Computed values

At the optB88-vdW level, In7P4Sb3 (R3m, rhombohedral) shows a formation energy per atom of -0.12 eV/atom. At the HSE06 hybrid DFT level, Ru2CoSi (F-43m, cubic) shows a formation energy per atom of -0.27 eV/atom. According to MS-PBEl, La6BiSe8 (Fm-3m, cubic) has a formation energy per atom of -1.73 eV/atom. At the N12 level, Sb3InTe6 (R-3m) (R-3m order with 0% unlike pairs) (remark: doubtful: it includes the strain energy of another functional's geometry) shows a formation energy per atom of -0.13 eV/atom. At the HSE06 hybrid DFT level, RbAgC2 (P4/mmm) shows a formation energy per atom of 0.34 eV/atom. According to HSE06 hybrid DFT, TiPd6Bi (P4/mmm, tetragonal) (remark: doubtful: it includes the strain energy of another functional's geometry) has a formation energy per atom of -0.59 eV/atom. At the GGA-PBEsol level, HgIn2PbI3Cl (P-1, triclinic) (P1 ordering, 47% unlike pairs) shows a formation energy per atom of -0.63 eV/atom. According to MACE-MPA-0 (machine-learned potential), Cd7S5SeTe (R3m, rhombohedral) has a formation energy per atom of -0.46 eV/atom. According to r2SCAN+D3(BJ), InGaCl6 (C2) has a formation energy per atom of -1.38 eV/atom. According to r2SCAN meta-GGA, CaCdAs (C2/m, monoclinic) has a formation energy per atom of -0.87 eV/atom. According to rVV10, GeMnSe4 (C2/m, monoclinic) has a formation energy per atom of -0.28 eV/atom. According to HSE06 hybrid DFT, Ni2SbPO8 (Imm2, orthorhombic) has a formation energy per atom of -1.33 eV/atom. At the HSE06 hybrid DFT level, Ca6AlGaO2 (Fm-3m) (remark: doubtful: it includes the strain energy of another functional's geometry) shows a formation energy per atom of -1.34 eV/atom. According to r2SCAN meta-GGA, ordered Pd2Al1.5Ga1.5 (Pm, monoclinic) (Pm ordering, 61% unlike pairs) has a formation energy per atom of -0.68 eV/atom. According to HSE06 hybrid DFT, Cr3HfCN3 (P4/mmm) has a formation energy per atom of -0.73 eV/atom. According to mBEEF, Ag7Cu (P4/mmm, tetragonal) (remark: doubtful: it includes the strain energy of another functional's geometry) has a formation energy per atom of 0.03 eV/atom.